r²SCAN-D4//ωB97X-D3(BJ) run on reactant complex of the gas-phase abstraction Rh(acac)(cod) + H → Rh(CH3C(O)CHC(CH2)O)(cod) + H2, doublet; acac: acetylacetonate, cod: 1,5-cyclooctadiene (remark: not checked against measurements) finished: 298 K enthalpy referenced to the isolated reactants = -102.7 kJ mol⁻¹
HSE06 ΔSCF on r²SCAN+rVV10 geometries run on surface-hydroxylated (0001) α-Al₂O₃ (areal density of bridging OH = 15.3 nm⁻²), I atom (bonded to Hf; accepting 2 H bonds from O; one of 4 alike) of intact adsorbed HfI4, coverage 0.73 × 10¹⁴ cm⁻² (remark: not checked against measurements) finished: I 3d5/2 core-level shift with respect to Hf-bound I in gaseous HfI₄ = -3.50 eV
ωB97M-V//ωB97X-D3(BJ) run on CF₃COF⁻(g) → CF₃CO(g) + F⁻(g), parent molecule: trifluoroacetyl fluoride (remark: not checked against measurements) finished: ΔE of dissociation at 0 K = 2.28 eV
HSE06 run on baddeleyite-type HfO₂, Hf-site Mg (Mg_Hf), M_tot = 1 μ_B at q = -1, M_tot = 0 μ_B at q = -2 (remark: one charge is never the lowest (negative U); such barriers missed their lab check, and real ones can be far lower) finished: ΔEb for electron capture, q = -1 (classical, from potential energy curves along the configuration coordinate) = 2.12 eV
r²SCAN-D4//ωB97X-D3(BJ) run on gas-phase dissociation BMe(NEt2) → BMe + NEt2 (remark: not checked against measurements) finished: bond dissociation energy (BDE) at 0 K = 4.28 eV
GGA-PBEsol run on AlSb (space group F-43m), Cu on Al's site, charge -2 (remark: its small supercell probably lowers the symmetry) finished: Cu-Sb bond length (4 nearest Sb atoms) = 2.52 Å, Cu–Sb bond-stretching force constant (4 nearest Sb neighbours) = 4.2 eV/Å²
rev-vdW-DF2 run on substitutional Sb at a top-layer Si site of the Si-terminated tetragonal WSi₂(112) surface finished: height h of Sb above the top atoms of the bare surface = 0.58 Å, distance of Sb from the ideal lattice position = 0.59 Å, nearest-neighbor Sb–Si distance = 2.74 Å, nearest-neighbor Sb–W distance = 2.86 Å, Sb Bader charge = 0.10 e, maximum host-atom displacement Δr_max = 0.20 Å
harmonic transition-state theory on rev-vdW-DF2 run on the reaction Al(CH3CH(CH2)CH3)3I* → Al(CH3CH(CH2)CH3)2I* + CH3CH(CH2)CH3* on Al-terminated γ-TiAl(110) (remark: this method missed its lab check on barriers) finished: base-10 logarithm of the forward reaction rate constant in s⁻¹ at 200 °C = 7.3, base-10 logarithm of the forward reaction rate constant in s⁻¹ at 300 °C = 8.2, base-10 logarithm of the forward reaction rate constant in s⁻¹ at 400 °C = 8.8, log10 of the reverse rate constant in s⁻¹ at 300 °C, per site at unit coverages = 5.5
harmonic transition-state theory on RPBE//rev-vdW-DF2 run on reaction Ru(EtCp)2* + O* → Ru(cyclo[C(CH2CH2)CHCHCHCH])(EtCp)* + OH* on Ru(10-11) finished: log10(kf/s⁻¹) at 200 °C, per site at unit coverages = -6.6, log10(kf/s⁻¹) at 300 °C, per site at unit coverages = -3.4, log10(kf/s⁻¹) at 400 °C, per site at unit coverages = -1.1, log10 of the reverse rate constant in s⁻¹ at 300 °C, per site at unit coverages = -11.2
r²SCAN+rVV10 run on F/NH-terminated a-Si₃N₄ (4.3 F/nm², 4.3 NH/nm²), etch step (*N)3SiF + HCl(g) → (*N)2SiClF + *NH (HCl breaking the Si-N back bond), Si site, starting coordination 1 F (1.58 Å) + 3 N (1.73, 1.77, 1.80 Å), rupture of the 1.77 Å bond, lateral cell area 1.16 nm² (remark: its edge-sharing tetrahedra may be unusually reactive; one patch of a glass that a learned potential made; one site of one small amorphous model; the surface is metastable, as it has a lower form) finished: dipole change Δμ per cell along the outward surface normal (adsorbed-product state minus starting surface) = 0.08 e Å
RPBE-D3//r²SCAN+rVV10 run on tricarbonyl(1,3-cyclohexadiene)ruthenium adsorbed on amorphous SiO2 with 4.1 OH per nm², coverage 0.69 per nm², intact (remark: the same calculation in r2SCAN+rVV10 missed its lab check; one small patch, and a learned potential made the glass; the surface is metastable, as it has a lower form) finished: binding energy to the surface (negative if bound) = -0.79 eV
scalar-relativistic ωB97M-V run on free pair of neutral lithium and potassium atoms, lowest electronic state found, relative to the separated-atom limit (remark: not checked against measurements) finished: interaction energy at a separation of 2 Å = 0.966 eV, interaction energy at a separation of 2.2 Å = 0.358 eV, interaction energy at a separation of 2.4 Å = -0.094 eV, interaction energy at a separation of 2.6 Å = -0.413 eV, interaction energy at a separation of 2.8 Å = -0.614 eV
HSE06 run on beta-Ga₂O₃ (space group #12), Ga-site Cr (Cr_Ga), 6-fold O-coordinated Ga site, mean distance 2.00 Å, total magnetic moment 2 μB for q = +1 and 3 μB for q = 0 (remark: such values missed their lab check) finished: 0 K emission peak width (FWHM) for capture of a CBM electron by the +1 charge state = 0.60 eV
LDA on r²SCAN geometries run on GaN (space group #186), I2 stacking fault on (0001), biaxially stretched by 2% in the plane finished: change in electron potential energy across the fault in the direction of the cation face = -0.241 eV
r²SCAN with half a core hole run on amorphous InGaZnO_x (In/Ga/Zn molar ratio 1/3/6), O atom (neighbours Ga at 1.88 Å (which has 4 O), Zn at 2.01 Å (4 O), Zn at 2.02 Å (4 O), Ga at 2.10 Å (5 O)), quenched sample no. 2, free of defects, convolved with a 1 eV broadening function, energies calibrated on the observed peak of ZnO (remark: not checked against measurements; a learned potential made the glass) finished: σ_peak (O K-edge absorption, 1st of 3 peaks) = 0.99 Mb, cross section at the 2nd of 3 maxima in the O K-edge NEXAFS = 0.86 Mb, σ_abs at the 3rd of 3 O K-edge peaks = 1.18 Mb
r²SCAN with semicore states run on amorphous InGaZnO_x (In/Ga/Zn molar ratio 2/3/1), O atom (bonded to 1 In and 2 Ga at 1.81 to 2.13 Å), pristine structure from quench run 1 (remark: such values missed their lab check; a learned potential made the glass) finished: ¹⁷O quadrupolar coupling constant C_Q = 5.26 MHz
GGA-PBEsol run on a single Rh adatom at a B step (with a triangular microfacet), with Ag in every second site of its edge, of Rh(111) (remark: the same calculation in r2SCAN+rVV10 missed its lab check on metal adatoms; the adatom is metastable, as it's lower once it enters or rearranges the surface; the added element's arrangement is assumed) finished: Ead at the lower side of the step edge (isolated-atom reference, negative = stable) = -5.857 eV
PBE0-D3(BJ)//ωB97X-D3(BJ) run on the gas-phase dissociative ionization e⁻ + RhCl(PF3) → Rh(PF3)⁺ + Cl + 2 e⁻ (remark: not checked against measurements; a ground state's spin is unsure) finished: 0 K thermochemical limit for the reaction = 10.97 eV
scalar-relativistic PBE0 run on free pair of neutral boron and nickel atoms, different orbitals for different spins, lowest state found (remark: unlike r2SCAN's) finished: excess of α over β electrons at an interatomic distance of 0.25 Å = 1, excess of α over β electrons at an interatomic distance of 0.3 Å = 1
HISS run on H interstitial near the m-ZrO₂(001)/a-SiO₂ interface, depth of 6.3 Å in amorphous SiO₂ from interface 1, 1 O neighbor(s) in charge state +1, 1 Si neighbor(s) in charge state -1 (remark: one site in one model; its depth differs with its charge; the same calculation in HSE06 missed its lab check) finished: effective correlation energy U for defect charge q = 0 = -1.07 eV
r²SCAN+rVV10 run on monoclinic (P21/c) Hf0.5Zr0.5O2 with Si on 3.12% of the cation sites and uncompensated vacancies on 3.12% of the O sites, stress-free, one quasi-random Zr16Hf15SiO62 cell (remark: not checked against measurements) finished: pseudocubic lattice parameter, shortest axis = 5.115 Å, intermediate pseudocubic lattice constant = 5.202 Å, longest pseudocubic axis = 5.267 Å
harmonic transition-state theory on r²SCAN+rVV10//rev-vdW-DF2 run on IrI* → Ir* + I* on the Al,Ir-terminated (110) face of IrAl (remark: the same calculation in rev-vdW-DF2 missed its lab check on barriers) finished: base-10 logarithm of the forward reaction rate constant in s⁻¹ at 200 °C = 9.0, base-10 logarithm of the forward reaction rate constant in s⁻¹ at 300 °C = 9.6, base-10 logarithm of the forward reaction rate constant in s⁻¹ at 400 °C = 10.0, log10 of the reverse rate constant in s⁻¹ at 300 °C, per site at unit coverages = 10.6
r²SCAN+rVV10 run on unsupported 6-cation-layer (111) slab cleaved from ferroelectric o-Hf₀.₅Zr₀.₅O₂ (Pca21), polarization along the c axis, alternating Hf/Zr layers, bare surfaces (remark: not checked against measurements) finished: average bond length d_avg of O coordinated to 2 metal atoms at the surface with positive polarization charge = 2.05 Å, average Bader charge of 2-fold coordinated O on the positive polar surface = -1.31 e, average bond length d_avg of O coordinated to 3 metal atoms at the surface with positive polarization charge = 2.15 Å, average Bader charge of 3-fold coordinated O on the positive polar surface = -1.34 e, average bond length d_avg of O coordinated to 4 metal atoms at the surface with positive polarization charge = 2.18 Å, average Bader charge of 4-fold coordinated O on the positive polar surface = -1.35 e
RPBE + defect scattering theory run on MoSi₂ (space group #139), Mo-site Ga (Ga_Mo) (remark: not checked against measurements; only the initial slope, as a whole at.% may add far less; may not be converged with the cell's size) finished: average residual resistivity per at.% over crystal directions, dilute limit = 199 μΩ cm per at.%
rev-vdW-DF2 run on dissociation of adsorbed SiH₂Br into adsorbed SiH₂ and Br on Mo(321) finished: Si-Br separation at the saddle point for the dissociating bond = 2.51 Å, ν‡ (magnitude of the imaginary frequency, fixed slab) = 32 cm-1, total net Bader charge of the adsorbed species in the TS geometry = -0.67 e, ZPE difference between transition state and initial state = -0.01 eV
rev-vdW-DF2 run on one Nb atom replacing one Si atom 4.5 Å under the Si-terminated (111) face of CoSi₂ (remark: this method missed its lab check on pure metals; the thin clean slab is slightly more stable with its upper planes slid) finished: substitutional formation energy E_form (Nb supplied by solid niobium, Si removed to solid silicon) = 0.47 eV, energy of the impurity at this site relative to the same kind of site 6.1 Å deep (negative means more stable here) = 0.02 eV
HSE06+rVV10 on r²SCAN+rVV10 geometries run on isolated Fe atom on free-standing monolayer 1H-MoS₂ with one Re-for-Mo substitution (remark: not checked against measurements) finished: out-of-plane migration barrier through the layer from the landing site = 1.82 eV
B3LYP-D4/C-PCM run on the third transition state in the aqueous cleavage of the Si-N bond of Si(NH2)2(OH)-NHSiH3 (a cluster model of silicon nitride) by water (helped by NH4⁺), 3 further explicit waters, etchant at 1 mol/L, associative path; at this point: H transfer finished: Si–N(leaving group) distance = 2.016 Å, abs(ν_imag) = 816 cm-1
r²SCAN run on intrinsic stacking fault on the (111) plane of an fcc Au₀.₉₁₇Sn₀.₀₈₃ random solid solution, without solute segregation (remark: rough) finished: expansion perpendicular to the fault plane = 0.04 Å
r²SCAN-D4//ωB97X-D3(BJ) run on gas-phase electron-impact dissociative ionization e + RuFCl₂ → RuFCl⁺ + Cl + 2e (remark: not checked against measurements) finished: 0 K thermochemical limit for the reaction = 12.60 eV
r²SCAN+rVV10 run on single Co atom on freestanding pristine monolayer MoTe₂ in the 1H phase, at the highest point of the minimum-energy path through the sheet finished: deformation energy, E_def, of the 2D sheet = 3.16 eV
ωB97M-V//r²SCAN+rVV10 run on α-AlF3(01-12) at its fivefold site, ligand transfer F* + SiHCl(CH3)2 → Cl* + SiHF(CH3)2, which hands Cl to a top Al atom (originally bonded to 5 F), 1.92 nm² cell (remark: not checked against measurements) finished: E_ads before reaction (negative = bound) = -1.10 eV, ΔE_rxn (separated reactants → adsorbed products, before desorption) = -0.97 eV